Calculated properties

Crystal & Space group & Case & Method & Result \\
\hline
YSc2BN4 & I4/mmm & - & r²SCAN & heat of formation -1.1 eV/atom \\
tetragonal Sc$_{5}$In$_{2}$N$_{7}$ & I4/mmm & +1.5% uniaxial strain along [001] & PBE & volume 12 Å3/atom \\